Simulation summary

B2GP-PLYP-D3(BJ)//ωB97X-D3(BJ) gives the gas-phase dissociative ionization e⁻ + Ni(vtms)(CO)2 → Ni(CO)2⁺ + SiMe3(vinyl) + 2 e⁻ (vtms: vinyltrimethylsilane) (remark: not checked against measurements; the double hybrid and the other functionals disagree) a thermochemical threshold at 0 K of 10.74 eV. B2GP-PLYP-D3(BJ)//ωB97X-D3(BJ) gives gas-phase negative ion formation via e⁻ + GeCl₂(NH₂) → GeCl(NH₂) + Cl⁻ (remark: not checked against measurements) a thermochemical threshold at 0 K of -1.61 eV. PBE0-D3(BJ)//ωB97X-D3(BJ) gives the gas-phase dissociative electron attachment e⁻ + RuCp(allyl) → Ru(allyl) + Cp⁻ (remark: not checked against measurements) a thermochemical threshold at 0 K of 2.55 eV. ωB97M-V//ωB97X-D3(BJ) gives the gas-phase dissociative electron attachment e⁻ + Rh(Me-amd)(CO)2 → Rh(CO)2 + Me-amd⁻ (Me-amd: N,N'-dimethylacetamidinato) (remark: not checked against measurements) a thermochemical threshold at 0 K of 2.11 eV. PBE0-D3(BJ)//ωB97X-D3(BJ) gives the gas-phase dissociative ionization e⁻ + InCl2Br → InClBr⁺ + Cl + 2 e⁻ (remark: not checked against measurements) a thermochemical threshold at 0 K of 11.56 eV. ωB97M-V//ωB97X-D3(BJ) predicts that the process GaClI₂(g) + e⁻ → GaI₂(g) + Cl⁺(g) + 2e⁻ (remark: not checked against measurements) has a thermochemical threshold at 0 K of 16.95 eV. B2GP-PLYP-D3(BJ)//ωB97X-D3(BJ) predicts that the gas-phase ion-pair formation e⁻ + CoCp(N2) → CoCp⁻ + N2⁺ + e⁻ (remark: not checked against measurements; a structure keeps a stray imaginary mode) has a thermochemical threshold at 0 K of 15.98 eV. r²SCAN-D4//ωB97X-D3(BJ) predicts that the gas-phase ion-pair formation e⁻ + RhCp(CO)(N2) → Rh(CO)(N2)⁺ + Cp⁻ + e⁻ (remark: not checked against measurements) has a thermochemical threshold at 0 K of 9.52 eV. PBE0-D3(BJ)//ωB97X-D3(BJ) predicts that gas-phase negative ion formation via e⁻ + ZrCl(NH₂) → Zr(NH₂) + Cl⁻ (remark: not checked against measurements; a ground state's spin is unsure) has a thermochemical threshold at 0 K of 1.83 eV. r²SCAN-D4//ωB97X-D3(BJ) predicts that the process SiCl₂(NH₂)(g) + e⁻ → SiCl(NH₂)(g) + Cl⁺(g) + 2e⁻ (remark: not checked against measurements) has a thermochemical threshold at 0 K of 16.03 eV. PBE0-D3(BJ)//ωB97X-D3(BJ) gives the gas-phase ion-pair formation e⁻ + InMe(SiH3) → InMe⁺ + SiH3⁻ + e⁻ (remark: not checked against measurements) a thermochemical threshold at 0 K of 7.12 eV. CCSD(T)//ωB97X-D3(BJ) predicts that the gas-phase DEA channel Cr(OH) + e⁻ → Cr⁻ + OH (remark: not checked against measurements) has a thermochemical threshold at 0 K of 3.13 eV.